Computed values

According to r2SCAN on HSE06 geometries, Al on Si's site next to a vacancy of O in α-quartz SiO2 (P3221) (charge 0, spin 1/2, about C1 symmetry, nucleus: O with 1 Si at 1.60 Å and 1 Al at 1.69 Å, 3.93 Å from the atom with the most spin) (remark: this charge is never the stable one) has a ¹⁷O quadrupole coupling constant of -3.77 MHz and a Voronoi spin population of the atom of 0.018 electrons.
At the r2SCAN on HSE06 geometries level, the C–vacancy complex (C_Al–V_Al) in α-aluminum oxide (No. 167) (charge +3, spin 5/2, about C1 symmetry, nucleus: O with 3 Al at 1.86 to 1.94 Å, 4.12 Å from the atom with the most spin, mean of 2 alike) shows a ¹⁷O quadrupole coupling constant of -11.1 MHz and a Voronoi spin population of the atom of 0.686 electrons.
According to r2SCAN on HSE06 geometries, Zn on Ga's site next to interstitial H in InGaZnO4 (P2/m) (Ga and Zn ordered in rows, charge +1, spin 1/2, about C1 symmetry, nucleus: O with 2 Ga at 1.90 to 2.14 Å and 2 Zn at 1.98 to 2.02 Å, 2.62 Å from the atom with the most spin) has a ¹⁷O quadrupole coupling constant of -2.22 MHz and a Voronoi spin population of the atom of 0.064 electrons.
According to r2SCAN on HSE06 geometries, Cu substituting for Ti in antiferrodistortive STO (charge -2, spin 1/2, about C1 symmetry, nucleus: O with 1 Ti at 1.86 Å, 1 Cu at 1.98 Å and 4 Sr at 2.69 to 2.78 Å, 1.98 Å from the atom with the most spin, mean of 2 alike) (remark: some of the distortion may be the host's own) has a ¹⁷O quadrupole coupling constant of -2.55 MHz and a Voronoi spin population of the atom of 0.078 electrons.
At the HSE06 hybrid DFT level, C on O's site next to a vacancy of O in beta-Ga2O3 (C2/m) (charge +1, spin 1/2, on the O site with 3 Ga at a mean 1.91 Å and the O site with 4 Ga at a mean 2.01 Å, about Cs symmetry, nucleus: O with 4 Ga at 1.87 to 2.18 Å, 2.83 Å from the atom with the most spin, mean of 2 alike) (remark: this charge is never the stable one; the sign means little, as η is near 1) shows a ¹⁷O quadrupole coupling constant of 2.99 MHz and a quadrupole asymmetry parameter of 0.95.
According to r2SCAN on HSE06 geometries, a vacancy of O next to a vacancy of O in cubic Y2O3 (Ia-3) (charge +1, spin 1/2, about C2 symmetry, nucleus: O with 4 Y at 2.18 to 2.35 Å, 5.45 Å from the atom with the most spin, mean of 2 alike) has a ¹⁷O quadrupole coupling constant of -0.81 MHz and a Voronoi spin population of the atom of 0.007 electrons.
At the r2SCAN on HSE06 geometries level, a vacancy on the Ti sublattice in anatase titania (charge 0, spin 1, about C1 symmetry, nucleus: O with 3 Ti at 1.94 to 1.97 Å, 2.86 Å from the atom with the most spin) (remark: the state is in doubt) shows a ¹⁷O quadrupole coupling constant of -0.85 MHz and a Voronoi spin population of the atom of 0.013 electrons.
According to r2SCAN on HSE06 geometries, interstitial Zr in monoclinic ZrO2 (P21/c) (charge +1, spin 1/2, about C1 symmetry, nucleus: O with 5 Zr at 2.16 to 2.44 Å and 1 O at 2.45 Å, 2.44 Å from the atom with the most spin) has a ¹⁷O quadrupole coupling constant of -2.13 MHz and a Voronoi spin population of the atom of 0.011 electrons.
At the r2SCAN on HSE06 geometries level, N at an interstitial site in ordered Hf0.5Zr0.5O2 (No. 7) (polar orthorhombic phase, Hf and Zr in alternate (001) planes, charge -2, spin 1/2, about C1 symmetry, nucleus: O with 1 N at 2.05 Å, 3 Zr at 2.12 to 2.75 Å and 1 Hf at 2.14 Å, part of the defect, 2.05 Å from the atom with the most spin) (remark: this charge is never the stable one; the sign means little, as η is near 1) shows a ¹⁷O quadrupole coupling constant of -2.78 MHz.
At the r2SCAN on HSE06 geometries level, N substituting for O in tetragonal rutile stannic oxide (charge +3, spin 1, about C1 symmetry, nucleus: O with 3 Sn at 2.06 to 2.15 Å, 2.7 Å from the atom with the most spin) (remark: this charge is never the stable one) shows a ¹⁷O quadrupole coupling constant of 6.45 MHz and a Voronoi spin population of the atom of 0.058 electrons.
At the r2SCAN on HSE06 geometries level, the Cu–vacancy complex (Cu_Zn–V_Zn) in wurtzite zinc(II) oxide (charge -2, spin 1/2, about Cs symmetry, nucleus: O with 1 Cu at 1.82 Å and 2 Zn at 1.88 Å, 1.82 Å from the atom with the most spin) shows a ¹⁷O quadrupole coupling constant of 3.90 MHz and a Voronoi spin population of the atom of 0.156 electrons.
At the r2SCAN on HSE06 geometries level, Mn substituting for Hf in m-hafnia (charge +2, spin 5/2, about C1 symmetry, nucleus: O with 1 Mn at 1.83 Å and 2 Hf at 2.12 to 2.17 Å, 1.83 Å from the atom with the most spin) shows a ¹⁷O quadrupole coupling constant of -3.59 MHz and a Voronoi spin population of the atom of 0.148 electrons.
At the r2SCAN on HSE06 geometries level, O substituting for P in cubic gallium(III) phosphide (charge 0, spin 1/2, about C3v symmetry, nucleus: O with 3 Ga at 2.00 Å, part of the defect, 2.9 Å from the atom with the most spin) shows a ¹⁷O quadrupole coupling constant of 6.45 MHz and a Voronoi spin population of the atom of 0.099 electrons.
According to r2SCAN on HSE06 geometries, the vacancy–H complex (V_Mg–H_i) in rock-salt magnesia (charge 0, spin 1/2, about C4v symmetry, nucleus: O with 5 Mg at 2.02 to 2.06 Å, 3.05 Å from the atom with the most spin, mean of 4 alike) (remark: HSE06, which gave the structure, may spread the hole too far) has a ¹⁷O quadrupole coupling constant of 0.79 MHz and a Voronoi spin population of the atom of 0.043 electrons.
According to r2SCAN on HSE06 geometries, a vacancy of O in hexagonal La2O3 (P-3m1) (charge +1, spin 1/2, on the O site with 6 La at a mean 2.73 Å, about D3d symmetry, nucleus: O with 4 La at 2.36 to 2.48 Å, 2.36 Å from the atom with the most spin, mean of 6 alike) has a ¹⁷O quadrupole coupling constant of -0.77 MHz and a Voronoi spin population of the atom of 0.034 electrons.
At the r2SCAN on HSE06 geometries level, a vacancy of O next to a vacancy of O in HfSiO4 (I41/amd) (charge -3, spin 1/2, about C1 symmetry, nucleus: O with 1 Si at 1.63 Å and 2 Hf at 2.11 to 2.19 Å, 2.19 Å from the atom with the most spin) shows a ¹⁷O quadrupole coupling constant of -3.62 MHz and a Voronoi spin population of the atom of 0.049 electrons.
At the r2SCAN on HSE06 geometries level, the H–O complex (H_i–O_i) in bixbyite indium(III) oxide (charge 0, spin 1/2, about C1 symmetry, nucleus: O with 2 In at 2.13 to 2.18 Å and 1 O at 2.42 Å, part of the defect and with the most spin) (remark: this charge is never the stable one) shows a ¹⁷O quadrupole coupling constant of -12.6 MHz and a Voronoi spin population of the atom of 0.720 electrons.